Calculations on HfWCrC3 (space group P3m1, #156) with PBEsol yield a net magnetic moment of 0.31 μB per atom.